Simulation summary

Calculations on MgMnTiP3O12 in #9 with r2SCAN+U yield a net magnetization of 0.22 Bohr magnetons per atom.
With r2SCAN+rVV10, we obtain for Al2Ba5Sb6 in #55 a heat of formation of -1.02 eV atom⁻¹.
With r2SCAN+rVV10, we obtain for the (210) face of Hf2Sb3Te in #58 an E_surf of 0.82 J m⁻².
Calculations on the (013) face of Pd4Sc3Y2Si6 in #71 with r2SCAN yield a work function of 3.40 eV.